First-principles data

monoclinic ZrO2 (space group P21/c, monoclinic), platinum substitutional on zirconium, charge +2, spin 1, about C1 symmetry, nucleus: Zr with 7 O at 2.06 to 2.26 Å, 4.33 Å from the atom with the most spin by PBEsol on HSE06 geometries (remark: hardly checked against measurements for such a metal; a lower, rearranged state exists; the isotropic part is numerically unsure by about 3 MHz; the isotropic part lacks core polarization) => a_iso(⁹¹Zr) -3.72 MHz